Computed values

PBEsol run on orthorhombic ordered Ge0.5Si0.5O2 in Cmmm finished: lowest zone-centre optic mode frequency (negative when imaginary) = 178.8 cm-1, average lattice thermal conductivity at room temperature = 47.42 W/(m·K), average lattice thermal conductivity of the isotopically pure crystal at room temperature = 49.62 W/(m·K)
PBEsol+D3 run on cubic Ca2ZnGa in Fm-3m finished: cell volume per atom = 22.9 Å^3/atom
MACE-MPA-0+D3(BJ) (machine-learned potential) run on Cs3Au2I in Immm finished: B0 = 10 GPa
r2SCAN run on monoclinic InGa6As4Sb3 in Cm finished: cell volume per atom = 26.0 Å^3/atom
PBEsol+D3 run on MgAs2 in I4122 finished: B0 = 44 GPa
MS1 run on BaSrMgWO6 in F-43m finished: theoretical Eg^dir = 3.189 eV
HSE06 run on triclinic BeAg2GeTe3Se in P1 (remark: without LO-TO splitting) finished: ω_max(Γ) = 467 cm-1
PBEsol run on rhombohedral ordered Sc0.5In0.5N in R-3m, P = 9 GPa finished: cell volume per atom = 11.3 Å^3/atom
PBEsol run on SrPtAs2O8 in C2/m, on the lattice of BaPtAs2O8 finished: theoretical Eg^dir = 1.583 eV
HSE06 run on rock-salt beryllium sulfide finished: theoretical band-gap energy = 1.74 eV; vs lab value: BeS (F-43m): band gap 5.5 eV
PBEsol run on rhombohedral Ba2HgCu in R3m finished: cell volume per atom = 38.1 Å^3/atom
PET-MAD-S 1.6+D3(BJ) (machine-learned potential) run on rhombohedral Mg2Cd4ZnTe7 in R3m finished: lowest zone-centre optic mode frequency (negative when imaginary) = 16.46 cm-1, average lattice thermal conductivity at room temperature = 4.080 W/(m·K), lattice thermal conductivity perpendicular to the c axis at room temperature = 4.296 W/(m·K), lattice thermal conductivity in the c direction at room temperature = 3.648 W/(m·K), average lattice thermal conductivity of the isotopically pure crystal at room temperature = 4.164 W/(m·K)